DFT results

compound  case  functional  remark  result
interstitial O near the interface of SiO2 on the polar faces of Al0.25Ga0.75N  0.5 Å into the amorphous SiO2 from interface 2, the N face, (000-1), of Al0.25Ga0.75N against SiO2, bonded to 1 Ga + 1 Si at charge +2, bonded to 1 Ga + 1 Si at charge -2  DFT-r2SCAN  one site in one model; a metastable level in HSE06; the defect moves or rebonds away from this site; its depth differs with its charge; the same calculation in HSE06 missed its lab check  transition level above valence band of Al0.25Ga0.75N (0/-1) 2.89 eV
nitrogen vacancy near the Al2O3/Al0.25Ga0.75N(0001) interface  6.1 Å into the Al0.25Ga0.75N from interface 2, the N face, (000-1), of Al0.25Ga0.75N against Al2O3, at a site bonded to 1 Al + 3 Ga  DFT-r2SCAN  one site in one model; one charge is only metastable; the same calculation in HSE06 missed its lab check  transition level above valence band of Al0.25Ga0.75N (0/-1) 2.90 eV
nitrogen-vacancy–hydrogen complex near the interface of Si3N4-capped polar Al0.25Ga0.75N  1.4 Å into the Al0.25Ga0.75N from interface 1, the metal face, (0001), of Al0.25Ga0.75N against Si3N4  DFT-HSE06  one site in one model; the passivant doesn't stay bonded at the defect; its depth differs with its charge; this method missed its lab check  transition level above valence band of Al0.25Ga0.75N (+4/+2) 0.32 eV; transition level above valence band of Al0.25Ga0.75N (+2/+1) 2.80 eV; transition level above valence band of Al0.25Ga0.75N (+1/0) 2.80 eV